First-principles data

## sapphire (aluminium oxide), C-C pair (C_Al–C_Al), charge +2, Ci symmetry
HSE06 at r²SCAN's lattice results
average distance between the other carbon atom of the defect pair and 2 neighboring oxygen atoms: 1.283 angstrom
average distance between one of the two defect C atoms and 2 neighboring O atoms: 1.283 angstrom

## monoclinic HfO2 in P21/c, C on O's site next to Zr on Hf's site, charge +4, at a 3-fold site of O, C1 symmetry
HSE06 at r²SCAN's lattice results
interatomic distance d_C–O from the defect C, averaged over 2 adjacent O atoms: 1.303 angstrom

## monoclinic ZrO2 in P21/c, C on O's site next to Ti on Zr's site, charge +2, at a 3-fold site of O, C1 symmetry
r2SCAN meta-GGA results
interatomic distance d_C–O from the defect C, averaged over 2 adjacent O atoms: 1.474 angstrom
net spin magnetic moment: 0 μB